{"compound": "AgCu3O4", "space_group": "P4_2/m", "method": "r2SCAN+U", "free path beyond which half of the heat is carried at 300 K by the Boltzmann equation in r2SCAN+U [nm]": 65.9, "share of the heat-carrying phonons' scattering that is by four-phonon collisions at 300 K by the Boltzmann equation in r2SCAN+U [%]": 5.3}
{"compound": "Ni2FeF6", "space_group": "P2_1/c", "method": "r2SCAN+U", "free path beyond which half of the heat is carried at 300 K by the Boltzmann equation in r2SCAN+U [nm]": 23.5, "share of the heat-carrying phonons' scattering that is by four-phonon collisions at 300 K by the Boltzmann equation in r2SCAN+U [%]": 9.0}
{"compound": "Ti3V2O9", "space_group": "C2/c", "method": "r2SCAN+U", "free path beyond which half of the heat is carried at 300 K by the Boltzmann equation in r2SCAN+U [nm]": 44.3, "share of the heat-carrying phonons' scattering that is by four-phonon collisions at 300 K by the Boltzmann equation in r2SCAN+U [%]": 6.8, "ratio of the lattice thermal conductivity to the linear expansion at 300 K in r2SCAN+U [MW/m]": 0.99}
{"compound": "SnV3O8", "space_group": "P1", "method": "r2SCAN+U", "free path beyond which half of the heat is carried at 300 K by the Boltzmann equation in r2SCAN+U [nm]": 52.7, "share of the heat-carrying phonons' scattering that is by four-phonon collisions at 300 K by the Boltzmann equation in r2SCAN+U [%]": 2.0}
{"compound": "BaV4O9", "space_group": "P2/c", "method": "r2SCAN+U", "free path beyond which half of the heat is carried at 300 K by the Boltzmann equation in r2SCAN+U [nm]": 21.9, "share of the heat-carrying phonons' scattering that is by four-phonon collisions at 300 K by the Boltzmann equation in r2SCAN+U [%]": 8.4}
{"compound": "MgNiO2", "space_group": "I41/amd", "method": "r2SCAN+U", "free path beyond which half of the heat is carried at 300 K by the Boltzmann equation in r2SCAN+U [nm]": 414.0, "share of the heat-carrying phonons' scattering that is by four-phonon collisions at 300 K by the Boltzmann equation in r2SCAN+U [%]": 5.8}
{"compound": "CuTi2O5", "space_group": "C2/c", "method": "r2SCAN+U", "free path beyond which half of the heat is carried at 300 K by the Boltzmann equation in r2SCAN+U [nm]": 17.8, "share of the heat-carrying phonons' scattering that is by four-phonon collisions at 300 K by the Boltzmann equation in r2SCAN+U [%]": 7.6, "share of the lattice thermal conductivity in r2SCAN+U at 300 K that is left in grains of 50 nm [%]": 72}
{"compound": "CuBe2CoO4", "space_group": "I-4", "method": "r2SCAN+U", "free path beyond which half of the heat is carried at 300 K by the Boltzmann equation in r2SCAN+U [nm]": 78.4, "share of the heat-carrying phonons' scattering that is by four-phonon collisions at 300 K by the Boltzmann equation in r2SCAN+U [%]": 8.6}
{"compound": "KFePtO4", "space_group": "Pmmn", "method": "r2SCAN+U", "free path beyond which half of the heat is carried at 300 K by the Boltzmann equation in r2SCAN+U [nm]": 33.0, "share of the heat-carrying phonons' scattering that is by four-phonon collisions at 300 K by the Boltzmann equation in r2SCAN+U [%]": 7.8}
{"compound": "NiRhTeO6", "space_group": "P4_2nm", "method": "r2SCAN+U", "free path beyond which half of the heat is carried at 300 K by the Boltzmann equation in r2SCAN+U [nm]": 89.9, "share of the heat-carrying phonons' scattering that is by four-phonon collisions at 300 K by the Boltzmann equation in r2SCAN+U [%]": 3.0, "rise in the lattice thermal conductivity in r2SCAN+U at 300 K with one isotope of each element [%]": 2.7}
{"compound": "BaCuO2(O2)", "space_group": "P-1", "method": "r2SCAN+U", "free path beyond which half of the heat is carried at 300 K by the Boltzmann equation in r2SCAN+U [nm]": 22.7, "share of the heat-carrying phonons' scattering that is by four-phonon collisions at 300 K by the Boltzmann equation in r2SCAN+U [%]": 11.9, "share of the lattice thermal conductivity in r2SCAN+U at 300 K that is left in grains of 50 nm [%]": 66}
{"compound": "Cu2Ta4O11", "space_group": "P2/c", "method": "r2SCAN+U", "free path beyond which half of the heat is carried at 300 K by the Boltzmann equation in r2SCAN+U [nm]": 3.9, "mean lattice thermal conductivity with one isotope of each element at 300 K by the Boltzmann equation in r2SCAN+U [W/(m K)]": 1.57, "share of the heat-carrying phonons' scattering that is by four-phonon collisions at 300 K by the Boltzmann equation in r2SCAN+U [%]": 21.2}
{"compound": "BaMnFeF7", "space_group": "P2_1/c", "method": "r2SCAN+U", "free path beyond which half of the heat is carried at 300 K by the Boltzmann equation in r2SCAN+U [nm]": 6.6, "share of the heat-carrying phonons' scattering that is by four-phonon collisions at 300 K by the Boltzmann equation in r2SCAN+U [%]": 14.4}
{"compound": "MgMnF4", "space_group": "P2_1/c", "method": "r2SCAN+U", "free path beyond which half of the heat is carried at 300 K by the Boltzmann equation in r2SCAN+U [nm]": 14.3, "share of the heat-carrying phonons' scattering that is by four-phonon collisions at 300 K by the Boltzmann equation in r2SCAN+U [%]": 10.4}
{"compound": "V2SiO4", "space_group": "Pmma", "method": "r2SCAN+U", "free path beyond which half of the heat is carried at 300 K by the Boltzmann equation in r2SCAN+U [nm]": 104.8, "share of the heat-carrying phonons' scattering that is by four-phonon collisions at 300 K by the Boltzmann equation in r2SCAN+U [%]": 6.4}
{"compound": "NaAgCu2O4", "space_group": "P-1", "method": "r2SCAN+U", "free path beyond which half of the heat is carried at 300 K by the Boltzmann equation in r2SCAN+U [nm]": 25.4, "share of the heat-carrying phonons' scattering that is by four-phonon collisions at 300 K by the Boltzmann equation in r2SCAN+U [%]": 7.5}
{"compound": "Na2PbNiO4", "space_group": "P2/m", "method": "r2SCAN+U", "free path beyond which half of the heat is carried at 300 K by the Boltzmann equation in r2SCAN+U [nm]": 20.6, "share of the heat-carrying phonons' scattering that is by four-phonon collisions at 300 K by the Boltzmann equation in r2SCAN+U [%]": 6.0}
{"compound": "Ca2CuNi2V3O12", "space_group": "C2/c", "method": "r2SCAN+U", "free path beyond which half of the heat is carried at 300 K by the Boltzmann equation in r2SCAN+U [nm]": 23.5, "share of the heat-carrying phonons' scattering that is by four-phonon collisions at 300 K by the Boltzmann equation in r2SCAN+U [%]": 13.0}
{"compound": "manganese(II) aluminate (MnAl2O4)", "space_group": "Pnma", "method": "r2SCAN+U", "free path beyond which half of the heat is carried at 300 K by the Boltzmann equation in r2SCAN+U [nm]": 27.7, "share of the heat-carrying phonons' scattering that is by four-phonon collisions at 300 K by the Boltzmann equation in r2SCAN+U [%]": 5.6}
{"compound": "SmBiV2W2O12", "space_group": "P2_1", "method": "r2SCAN+U", "free path beyond which half of the heat is carried at 300 K by the Boltzmann equation in r2SCAN+U [nm]": 33.3, "share of the heat-carrying phonons' scattering that is by four-phonon collisions at 300 K by the Boltzmann equation in r2SCAN+U [%]": 5.5}
{"compound": "WSi2O6", "space_group": "C2/c", "method": "r2SCAN+U", "free path beyond which half of the heat is carried at 300 K by the Boltzmann equation in r2SCAN+U [nm]": 17.2, "share of the heat-carrying phonons' scattering that is by four-phonon collisions at 300 K by the Boltzmann equation in r2SCAN+U [%]": 14.0}
{"compound": "BaSr2Y2Cu2PtO10", "space_group": "Cm", "method": "r2SCAN+U", "free path beyond which half of the heat is carried at 300 K by the Boltzmann equation in r2SCAN+U [nm]": 14.9, "share of the heat-carrying phonons' scattering that is by four-phonon collisions at 300 K by the Boltzmann equation in r2SCAN+U [%]": 12.2}
{"compound": "Cu13Mg6Co3RhSb3O26", "space_group": "C2", "method": "r2SCAN+U", "free path beyond which half of the heat is carried at 300 K by the Boltzmann equation in r2SCAN+U [nm]": 116.7, "mean lattice thermal conductivity with one isotope of each element at 300 K by the Boltzmann equation in r2SCAN+U [W/(m K)]": 20.03, "share of the heat-carrying phonons' scattering that is by four-phonon collisions at 300 K by the Boltzmann equation in r2SCAN+U [%]": 11.9, "share of the lattice thermal conductivity in r2SCAN+U at 300 K that is left in grains of 50 nm [%]": 38}
{"compound": "Ni3O4", "space_group": "Cmmm", "method": "r2SCAN+U", "free path beyond which half of the heat is carried at 300 K by the Boltzmann equation in r2SCAN+U [nm]": 59.2, "share of the heat-carrying phonons' scattering that is by four-phonon collisions at 300 K by the Boltzmann equation in r2SCAN+U [%]": 3.5}